First-principles data

La2RuIn8 (P4/mmm); DFT (r2SCAN); L*: 83; CIELAB a*: 0.00; CIELAB b*: 2; metric chroma C*_ab: 2
YNi4ZnGa2 (R-3m); DFT (r2SCAN); L*: 81; CIELAB a*: 0.00; CIELAB b*: 7; metric chroma C*_ab: 7
Rh2IrZn8 (Immm); DFT (r2SCAN); L*: 77; CIELAB a*: 2; CIELAB b*: 4; metric chroma C*_ab: 5
NbNi9As2 (P4/mmm); DFT (r2SCAN); L*: 81; CIELAB a*: 1; CIELAB b*: 2; metric chroma C*_ab: 2
YCoSi2 (Cmcm); DFT (r2SCAN); L*: 69; CIELAB a*: 1; CIELAB b*: -1; metric chroma C*_ab: 1
BaCu2Si3 (Cmcm); DFT (r2SCAN); L*: 75; CIELAB a*: 1; CIELAB b*: 3; metric chroma C*_ab: 3
Ni7Sn3 (C2/m); DFT (r2SCAN); L*: 79; CIELAB a*: 0.00; CIELAB b*: 13; metric chroma C*_ab: 13
Sc2Cu2Ga (P4/mbm); DFT (r2SCAN); L*: 76; CIELAB a*: 2; CIELAB b*: 0.00; metric chroma C*_ab: 2
CaMg6Ni6 (Immm); DFT (r2SCAN); L*: 79; CIELAB a*: 7; CIELAB b*: 6; metric chroma C*_ab: 9
CaPdPt2B (P4/mmm); DFT (r2SCAN); L*: 80; CIELAB a*: -6; CIELAB b*: 4; metric chroma C*_ab: 7
LaNi4B (P6/mmm); DFT (r2SCAN); L*: 81; CIELAB a*: -1; CIELAB b*: 6; metric chroma C*_ab: 6
Y3PtCu3 (Imm2); DFT (r2SCAN); L*: 78; CIELAB a*: 9; CIELAB b*: 9; metric chroma C*_ab: 13
Hf3AlCN (P-3m1); DFT (r2SCAN); L*: 79; CIELAB a*: -2; CIELAB b*: 9; metric chroma C*_ab: 9
Sc4AgGa2Al (R-3m); DFT (r2SCAN); L*: 78; CIELAB a*: 2; CIELAB b*: 3; metric chroma C*_ab: 3
Ba3Pd4Sb4 (C2/m); r²SCAN+rVV10; L*: 69; CIELAB a*: -1; CIELAB b*: 11; metric chroma C*_ab: 11
HfNiAu (I4mm); DFT (r2SCAN); L*: 73; CIELAB a*: -2; CIELAB b*: -1; metric chroma C*_ab: 3
Ag2MgAlTe4 (I-4); r²SCAN+rVV10; L*: 47; CIELAB a*: 2; CIELAB b*: -12; metric chroma C*_ab: 12
Sc6GeTe3Se2 (C2/m); DFT (r2SCAN); L*: 63; CIELAB a*: -1; CIELAB b*: 2; metric chroma C*_ab: 2
Sr2NiRh3Ga4 (P-4m2); DFT (r2SCAN); L*: 81; CIELAB a*: 3; CIELAB b*: 2; metric chroma C*_ab: 3
Hf3Pd12Ag (P4/mmm); DFT (r2SCAN); L*: 82; CIELAB a*: -4; CIELAB b*: -2; metric chroma C*_ab: 4
Mn2CoInN (P4/mmm); DFT (r2SCAN); L*: 73; CIELAB a*: 2; CIELAB b*: 1; metric chroma C*_ab: 2
Y5Ga2Ge (I4/mcm); DFT (r2SCAN); L*: 72; CIELAB a*: 8; CIELAB b*: 9; metric chroma C*_ab: 12
YCuAl2 (Cmcm); DFT (r2SCAN); L*: 72; CIELAB a*: 0.00; CIELAB b*: 0.00; metric chroma C*_ab: 0.00
Ca4PtZn3 (Pmm2); DFT (r2SCAN); L*: 82; CIELAB a*: 1; CIELAB b*: 6; metric chroma C*_ab: 6